Computed values

compound & system & theory & remark & ¹H isotropic hyperfine coupling constant [MHz] & principal ¹H hyperfine coupling constant of least magnitude [MHz] & A_mid(¹H) (hyperfine principal value of intermediate magnitude) [MHz] & ¹H A-tensor principal value (largest by absolute value) [MHz] \\
\hline
amorphous In-Ga-Zn-O (In:Ga:Zn = 3:1:1) & H atom (neighbours In at 1.91 Å (which has 5 O), Ga at 1.95 Å (4 O); nearest O at 1.99 and 2.27 Å) at interstitial H (charge 0; as H on metal; nearest metals In at 1.9 Å, Ga at 2.0 Å, Zn at 2.4 Å, In at 3.5 Å and Zn at 3.6 Å) & DFT (r2SCAN) & a learned potential made the glass; the structure isn't a minimum in HSE06; this form is never the stable one in HSE06 & 655 & 651 & 655 & 659 \\
a-InGaZnO₄ obtained at a quenching rate of 3 K ps⁻¹ & H atom (neighbours In at 1.77 Å (which has 5 O); nearest O at 2.44 and 2.62 Å) at an O vacancy holding one H (charge 0; as H on metal; the missing O was bonded to 1 In, 1 Ga and 2 Zn; nearest metals Ga at 1.8 Å, Zn at 2.1 Å, In at 2.4 Å, Zn at 2.5 Å and Ga at 3.5 Å) & HSE06 on r²SCAN geometries & not checked against measurements; a learned potential made the glass; it may ionize in a larger cell; this form is never the stable one in HSE06 & 57.6 & 53.7 & 54.5 & 64.7 \\